According to r2SCAN+rVV10, CsNpBr6 (space group C2/c) has a formation energy per atom of -1.56 eV atom⁻¹.

According to r²SCAN, B6Ta2V (space group P6/mmm) has a formation energy per atom of -0.72 eV atom⁻¹.

According to r2SCAN+rVV10, C6H14F2MoN2O4 (space group C2/c) has a formation energy per atom of -0.70 eV atom⁻¹.

At the r2SCAN+rVV10 level, LiUCl6 (space group C2) shows a formation energy per atom of -2.03 eV atom⁻¹.

At the r²SCAN level, InPtS (space group Pmn21) shows a formation energy per atom of -0.58 eV atom⁻¹.

At the r2SCAN+rVV10 level, Cl4Cs2S2U (space group C2/m) shows a formation energy per atom of -1.92 eV atom⁻¹.

At the r2SCAN+rVV10 level, C12H11IO4 (space group P-1) shows a formation energy per atom of -0.25 eV atom⁻¹.

At the r2SCAN+rVV10 level, Br2Cl4GeRb2 (space group I4/mmm) shows a formation energy per atom of -1.55 eV atom⁻¹.